First-principles data

Within PBE+D3, orthorhombic AuHO [No. 39] (-0.8% isotropic strain within the (100) plane) (remark: doubtful: the gap is so narrow that the bands may be inverted) is found to have a m$_{e}$* of 0.70 m_e.
monoclinic Al$_{6}$N$_{5}$P [No. 8] (-3% isotropic strain within the (001) plane) was studied in DFT-PBE, where its m$_{e}$* equals 0.28 m_e.
MgCr2O4 [I41/amd] (+3% biaxial strain in the (001) plane) was studied in DFT (LDA), where its m$_{e}$* equals 0.85 m_e.
Within DFT-PBEsol, orthorhombic Zr$_{3}$TiO$_{8}$ [No. 38] (P = 4 GPa) is found to have a m$_{e}$* of 1.21 m_e.
A two-dimensional structure of Re$_{2}$Se$_{3}$S (ε$_{biax}$ = +1.5% in plane) was studied in GLLB-SC (remark: doubtful), where its m$_{e}$* equals 1.05 m_e.
Within DFT-PBE, GeO2 [C2221] (-2% biaxial strain in the (001) plane) is found to have a m$_{e}$* of 0.62 m_e.
rhombohedral NaLiTaNbO$_{6}$ [No. 146] was studied in DFT (LDA), where its m$_{e}$* equals 1.19 m_e.
Within DFT-PBE, rocksalt silver(I) chloride (P = 4 GPa) is found to have a m$_{e}$* of 0.26 m_e. In experiments on AgCl (Fm-3m) at ambient pressure, the electron mass is 0.43 m_e (polaron).
monoclinic GeSiN$_{2}$O [No. 8] was studied in DFT-PBE, where its m$_{e}$* equals 0.45 m_e.
Within TPSS, BePbSSe [P3m1] is found to have a m$_{e}$* of 0.44 m_e.
monoclinic ScInO$_{3}$ [No. 9] (keeping the ScBiO$_{3}$ lattice) was studied in r²SCAN+rVV10, where its m$_{e}$* equals 0.37 m_e.
Within WC, BaTiO3 [C2221] (+1% uniaxial strain along [001]) is found to have a m$_{e}$* of 0.84 m_e. In the lab, BaTiO3 (P4mm) shows an electron mass of 6.5 m_e (n-type).
monoclinic SbB$_{5}$N$_{6}$ [No. 8] was studied in rev-vdW-DF2, where its m$_{e}$* equals 1.02 m_e.
Within DFT-PBEsol, Ruddlesden-Popper distrontium stannate [No. 139] (-2.4% isotropic strain within the (100) plane) is found to have a m$_{e}$* of 0.36 m_e.
Within PBE+D3, monoclinic Na$_{5}$AgF$_{6}$ [No. 10] (uniaxial strain ∥ [100]: +1.6%) is found to have a m$_{e}$* of 0.69 m_e.
cubic Mg$_{3}$MnO$_{4}$ [No. 221] (+1% isotropic strain within the (001) plane) was studied in DFT-PBEsol, where its m$_{e}$* equals 0.33 m_e.
Sn2S3Se [Imm2] (+2.4% uniaxial strain along [100]) was studied in DFT-r2SCAN, where its m$_{e}$* equals 0.41 m_e.
tetragonal SnSi$_{4}$Ge$_{5}$ [No. 82] (uniaxial strain ∥ [001]: +1%) was studied in GFN1-xTB (tight binding) (remark: doubtful), where its m$_{e}$* equals 0.30 m_e.
Within GFN1-xTB (tight binding), alpha-trisilicon tetranitride (uniaxial strain ∥ [0001]: +1.6%) is found to have a m$_{e}$* of 0.96 m_e. In the lab, Si3N4 (amorphous) shows an electron mass of 0.5 m_e (film, approximate value).
yttrium zirconate pyrochlore ((001) biaxial strain, ε$_{∥}$ = -2.4%, ε$_{⊥}$ = 0) was studied in r²SCAN+rVV10, where its m$_{e}$* equals 0.75 m_e.
monoclinic Sc$_{5}$GaN$_{6}$ [No. 12] was studied in DFT-PBE, where its m$_{e}$* equals 0.27 m_e.
W2Mo2Se7Te [Pm] (-0.75% biaxial strain in the (100) plane) was studied in GFN1-xTB (tight binding) (remark: doubtful: it relaxed to a cell whose proportions differ from the given one's by over 8%), where its m$_{e}$* equals 0.77 m_e.
A two-dimensional structure of PtZrTiS$_{6}$ (ε$_{biax}$ = +0.75% in plane) was studied in DFT-r2SCAN, where its m$_{e}$* equals 1.10 m_e.
monoclinic Y$_{3}$Sc$_{2}$GaN$_{6}$ [No. 8] was studied in DFT-PBEsol, where its m$_{e}$* equals 0.23 m_e.